Within r²SCAN, half-Heusler HfNiSn in F-43m is found to have a frequency of the strongest IR mode of 228 cm^-1, an infrared intensity IIR of the strongest IR-active phonon of 770 km/mol, a sum of IR intensities of 830 km/mol and a highest polar LO phonon frequency of 254 cm^-1. Tm2O2(CN2) in P-3m1 was studied in r²SCAN, where its vibrational contribution to the free energy at 50 K equals 85 meV/atom, its vibrational contribution to the free energy at 100 K equals 84 meV/atom, its vibrational contribution to the free energy at 200 K equals 74 meV/atom, its vibrational contribution to the free energy at 298 K equals 58 meV/atom, its vibrational contribution to the free energy at 600 K equals -27 meV/atom and its vibrational contribution to the free energy at 1000 K equals -192 meV/atom. SrYAgSe2S in Cmcm was studied in r²SCAN (remark: without LO-TO splitting), where its highest phonon wavenumber at q = 0 (without LO–TO splitting) equals 252 cm^-1. TmZn12 in I4/mmm was studied in r²SCAN, where its plasma energy ħω_p equals 6.0 eV, its root mean square electron velocity on the Fermi surface equals 1.09 ×10⁶ m/s, its logarithmic moment ωln of the Eliashberg function equals 12 meV, its Allen–Dynes root-mean-square phonon frequency ω2 equals 15 meV, its electron-phonon coupling constant λ times mean square phonon energy equals 65 meV² and its phonon energy at which the cumulative electron-phonon coupling λ(ω) reaches half its total equals 12 meV. Within HSE06+SOC, valence-band holes in Na5H7Se4O18 in P-1 (remark: The holes are so heavy that they may hop rather than move in bands, which the calculation assumes) is found to have a S at carrier concentration 1e+18 cm⁻³ and T = 900 K of 816 μV/K, a S at carrier concentration 1e+19 cm⁻³ and T = 900 K of 618 μV/K, a S at carrier concentration 1e+20 cm⁻³ and T = 900 K of 419 μV/K and a S at carrier concentration 1e+21 cm⁻³ and T = 900 K of 216 μV/K. Within r2SCAN+rVV10, CsKNaSb in P-3m1 is found to have a root-mean-square displacement of cesium along the c axis at 298 K of 0.158 Å, a root-mean-square displacement of cesium perpendicular to the c axis at 298 K of 0.175 Å, a root-mean-square displacement of potassium along the c axis at 298 K of 0.164 Å, a root-mean-square displacement of potassium perpendicular to the c axis at 298 K of 0.177 Å, a root-mean-square displacement of sodium along the c axis at 298 K of 0.209 Å and a root-mean-square displacement of sodium perpendicular to the c axis at 298 K of 0.160 Å. Within r2SCAN+SOC, n-type conduction in MgCd2O3 in P-3m1 is found to have a S at carrier concentration 1e+18 cm⁻³ and T = 900 K of -438 μV/K, a S at carrier concentration 1e+19 cm⁻³ and T = 900 K of -248 μV/K and a S at carrier concentration 1e+20 cm⁻³ and T = 900 K of -92 μV/K. Valence-band holes in Li3VO4·8H2O in P1 was studied in HSE06+SOC (remark: The holes are so heavy that they may hop rather than move in bands, which the calculation assumes), where its S at carrier concentration 1e+18 cm⁻³ and T = 600 K equals 828 μV/K, its S at carrier concentration 1e+19 cm⁻³ and T = 600 K equals 630 μV/K, its S at carrier concentration 1e+20 cm⁻³ and T = 600 K equals 431 μV/K and its S at carrier concentration 1e+21 cm⁻³ and T = 600 K equals 233 μV/K. YAsTe in Pnma was studied in r2SCAN+rVV10, where its RMS atomic displacement (Te, a axis, 298 K) equals 0.081 Å, its rms displacement of Te along the b axis at 298 K equals 0.076 Å and its root-mean-square displacement of tellurium along the c axis at 298 K equals 0.082 Å. Within HSE06+SOC, n-type conduction in Cs3PtH5 in P4/mbm is found to have a S at carrier concentration 1e+18 cm⁻³ and T = 900 K of -680 μV/K, a S at carrier concentration 1e+19 cm⁻³ and T = 900 K of -482 μV/K, a S at carrier concentration 1e+20 cm⁻³ and T = 900 K of -286 μV/K and a S at carrier concentration 1e+21 cm⁻³ and T = 900 K of -105 μV/K. Within r²SCAN, KTl(CN)4 in I41/a is found to have a maximum phonon wavenumber of 2243 cm^-1, a phonon band center of 457 cm^-1, a ΘD from the first moment of the phonon DOS of 878 K, a largest phonon DOS gap of 1876 cm^-1, a zero-point vibrational energy of 85.1 meV/atom and a cv at 298 K of 0.572 J/g·K. FeNF2 in C2/m was studied in HSE, where its high-frequency relative permittivity equals 1.94, its refr. index equals 1.39, its birefringence equals 0.107, its optical reflectivity at photon energies below Eg equals 0.027 and its electronic dipole polarizability equals 3.65 Å³ per formula unit.